DFT results

Formula  Symmetry  System  experiment  Theory  Remark  Result
Mo2W(0001)  No. 164  thickness t = 5.4 Å  -  r2SCAN  -  avg. NN distance r_NN 2.532 angstrom; distance between the top and bottom atomic planes of the slab 4.014 angstrom; shortest interatomic distance 2.521 angstrom
CaSrSbI(110)  No. 123  thickness t = 13.2 Å  -  PBEsol  -  surface energy σ 0.3 J m⁻²
TiIn2MgN4  No. 187  -  -  PET-OMAD-S (machine-learned potential)  -  VRH shear modulus G 50.28 GPa; Hill-averaged Young's modulus 136.0 GPa; single-crystal elastic constant C11 231.0 GPa; single-crystal elastic constant C12 179.3 GPa; single-crystal elastic constant C13 94.55 GPa; single-crystal elastic constant C33 207.8 GPa
L12 Ti3Al  Pm-3m  -  -  MACE-MPA-0 (machine-learned potential)  -  mixing energy relative to Al and Ti in the Fm-3m structure -306.0 meV per atom
ZrSiC2  No. 156  Ga incorporated on the Si sublattice (GaSi) (site 3 of 3), 1/9 substitution  -  PBE  -  unit cell dimension a 3.345 angstrom; lattice constant c 16.83 angstrom; ⟨d⟩ from the doped site to its 4 NNs 2.119 angstrom; per-atom volume change ΔV/V_0 1.052 %
TlF-I  No. 129  two-dimensional structure, 2 layers thick  -  LDA  -  E_vac − E_CBM 2.8 eV
AgTi3(111)  No. 221  thickness t = 11.7 Å  -  PBE  -  calculated energy band gap 0.0 eV
VScSi2  No. 31  neutral vanadium-on-Si antisite defect (next to 4 Sc, 2 Si and 3 V), 32-atom supercell, referenced to the pure elements  -  rev-vdW-DF2  doubtful: it includes the strain energy of another functional's geometry  ΔE_f 1.9 eV
luzonite Ga3AlAs4  -  neutral Ga-on-Al antisite defect (GaAl), simulation box of 64 atoms  Ga0.75Al0.25As (alloy, F-43m): band gap 1.81 eV (film, 300 K, direct, reflectivity)  HSE06@PBE  -  calculated width of the largest electronic gap close to E_F 1.572 eV; calculated highest occupied to lowest unoccupied eigenvalue gap 1.572 eV
ZnCdMgO3(100)  No. 44  thickness t = 10.0 Å  -  MACE-MPA-0 (machine-learned potential)  -  surface energy σ 0.9 J m⁻²
α-quartz GeO2  P3221  (0001) surface, 11.3 Å film  -  LDA  -  avg. NN distance r_NN 1.738 angstrom; distance between the top and bottom atomic planes of the slab 9.045 angstrom; shortest interatomic distance 1.718 angstrom
GaIn2Sc6N9  No. 162  neutral N vacancy defect (VN) (site 3 of 3), 36-atom supercell, referenced to the pure elements  -  PET-OMat-S+D3(BJ) (machine-learned potential)  -  ΔE_f 4.2 eV
cubic BAs(110)  No. 216  thickness t = 8.5 Å  -  PBE  -  avg. NN distance r_NN 2.047 angstrom; distance between the top and bottom atomic planes of the slab 7.171 angstrom; shortest interatomic distance 2.014 angstrom
AlNi  -  (110)-oriented film, about 10 Å thick, with iron in place of the outermost aluminum  -  PBEsol  -  avg. NN distance r_NN 2.429 angstrom; z_max − z_min of the atomic positions 8.097 angstrom; d_NN between a substituted site and the rest of the film 2.453 angstrom
AlGaN2  -  (11-20)-oriented film, about 8 Å thick, with boron in place of the outermost gallium  -  r2SCAN  -  valence band maximum below the vacuum level 5.5 eV
InAgI4  No. 10  -  -  HSE06@PBE  -  calculated minimum direct band gap 1.704 eV